First-principles data

r2SCAN gives SnCd2Zn3Te6 [P3m1] (remark: without LO-TO splitting) a highest phonon wavenumber at q = 0 (without LO–TO splitting) of 180 cm⁻¹.
SG4 predicts that SrMgAg2In2 [P-3m1] has a formation energy of -0.3 eV/atom.
PBEsol gives Zr2VAuN [P4/mmm] a N(E) within ~0.2 eV of E_F of 0.765 states/eV per atom, a modulus of rigidity (Hill average) of 82.50 GPa, a Hill-averaged Young's modulus of 216.4 GPa, an elastic constant C11 of 326.5 GPa, an elastic constant C12 of 102.0 GPa and an elastic constant C13 of 119.8 GPa.
LDA gives In2Al2PSb3 [R3m] a V/N of 29 Å³ per atom.
r2SCAN predicts that MgNi2Ga [P4/mmm] has an a-axis lattice constant of 2.928 Å, a c-axis length of 5.986 Å, a ρ of 6.839 g/cc and an avg. NN distance r_NN of 2.509 Å.
HISS gives Ti3TaMoAl [I4/mmm] a V/N of 16 Å³ per atom.
PET-OMat-S (machine-learned potential) gives ZrTaSi2 [Pmc2_1] a Debye temperature from elastic constants of 452.3 K.
PET-MAD-S 1.6+D3(BJ) (machine-learned potential) gives B4N3P [Pm] a formation energy of -0.7 eV/atom.
PET-OMAD-S (machine-learned potential) predicts that CaPdAgGa [R3m] has a lowest optical phonon frequency at Γ (imaginary shown as negative) of 77.11 cm⁻¹.
r2SCAN predicts that SrMg4SO4 [C2/m] has an average high-frequency dielectric constant of 3.621 and a static refractive index n(0) averaged over directions of 1.903.
PBEsol predicts that Mg4NiRh [Cmmm] (-3% isotropic strain within the (010) plane) (remark: without LO-TO splitting) has a highest phonon wavenumber at q = 0 (without LO–TO splitting) of 330 cm⁻¹.
optB88-vdW gives VRuAuZn [F-43m] a N(E) within ~0.2 eV of E_F of 1.073 states/eV per atom, an average Fermi velocity of 2.394 10⁵ m/s, a spin polarization ratio near the Fermi energy of 37.96 % and a maximum spin magnetic moment on a single atom of 1.409 Bohr magnetons.
r2SCAN predicts that TiNbO4 [I-4m2] (+2% [001] uniaxial strain, lateral dimensions fixed) (remark: without LO-TO splitting) has a highest phonon wavenumber at q = 0 (without LO–TO splitting) of 616 cm⁻¹.
PBEsol gives Zn4SnSSe4 [R3m] a lowest optical phonon frequency at Γ (imaginary shown as negative) of 39.28 cm⁻¹.
r2SCAN gives GeHf3C3Sn [Amm2] (remark: without LO-TO splitting) a highest phonon wavenumber at q = 0 (without LO–TO splitting) of 606 cm⁻¹.
PBEsol predicts that TaMo8 [I4/mmm] (at a pressure of 3 GPa) (remark: without LO-TO splitting) has a highest phonon wavenumber at q = 0 (without LO–TO splitting) of 279 cm⁻¹.
PBEsol+D3(BJ) predicts that NaTlS [P3m1] has a formation energy of -0.8 eV/atom.
HISS predicts that WV3S8 [P-6m2] has a total magnetic moment per atom of 0.3 μ_B/atom.
r2SCAN gives HfRu2B2 [I4/mmm] (at a pressure of 12 GPa) an a-axis lattice constant of 3.677 Å, a c-axis length of 8.519 Å, a ρ of 11.60 g/cc, an avg. NN distance r_NN of 2.160 Å, a shortest Hf–X distance (X in the first shell) of 2.754 Å and a maximum first-shell bond length around hafnium of 2.814 Å.
mBEEF predicts that Hf3SnO8 [I-42m] (+1.2% isotropic strain within the (001) plane) has a V/N of 11 Å³ per atom.
PBEsol+SOC gives W2Rh [Fd-3m] a calculated E_gap of 0.0 eV.
Stillinger-Weber (force field) gives zinc-blende HgSe [F-43m] (-1.5% uniaxial strain along [111], other dimensions held) an E(ε) − E(0) of 1.638 meV atom⁻¹ and a uniaxial normal stress (compression negative) of -1.250 GPa.
HSE06 predicts that Ti2NAs [P6_3/mmc] has an elastic constant C33 of 376.3 GPa, an elastic constant C44 of 165.8 GPa, a ν_H of 0.241, a polycrystalline longitudinal elastic wave velocity v_l of 7.810 km/s, a transverse acoustic velocity v_T in polycrystalline form of 4.560 km/s and a Debye temperature from elastic constants of 647.2 K.
HSE06 gives Cu4Sb [I4/m] a V/N of 14 Å³ per atom.
LDA gives CsBiSTe [R3m] a V/N of 34 Å³ per atom.
TPSS gives YSi2 [P6/mmm] a N(E) within ~0.2 eV of E_F of 0.570 states/eV per atom and an average Fermi velocity of 7.172 10⁵ m/s.
HSE06 gives LuIn2Al [P4/mmm] a lowest optical phonon frequency at Γ (imaginary shown as negative) of 91.61 cm⁻¹.
PBEsol gives CaZnGeH [P4/nmm] (in the CaNiGeH lattice) a basal-plane resistivity due to electron-phonon scattering at room temperature of 11.65 μΩ cm, a phonon-limited electrical resistivity ρ_c at room temperature of 26.53 μΩ cm, an electron-phonon coupling constant λ of 0.367 and a conduction-electron mean free path at room temperature of 11.40 nm.
r2SCAN predicts that Sc2Pt3Al [R-3m] has an a-axis lattice constant of 5.404 Å, a c-axis length of 12.03 Å, a ρ of 11.50 g/cc and an avg. NN distance r_NN of 2.668 Å.
OFR2 predicts that LiLuC2O6 [R-3] has a V/N of 10 Å³ per atom.
r²SCAN+rVV10+SOC gives ZrCu2Ga [Fm-3m] (-2.25% uniaxial strain along [111]) a V/N of 14 Å³ per atom.
r2SCAN predicts that CaInBr3 [Cmcm] has an a-axis lattice constant of 4.256 Å, a b-axis lattice constant of 14.14 Å, a c-axis length of 10.90 Å, a ρ of 3.993 g/cc and an avg. NN distance r_NN of 2.955 Å.